SG4 gives CdZnHgSSe2 in P1 a volume of 25.2 Å³ per atom.

LDA predicts that Zn3PbSe4 (zinc lead selenide) in Pm-3m has a volume of 20.3 Å³ per atom.

PBEsol gives AuSnBi intermetallic in F-43m a volume of 26.5 Å³ per atom.

PET-MAD-S 1.6 (machine-learned potential) predicts that Cd3Zn2STe4 in Cm has a volume of 30.2 Å³ per atom.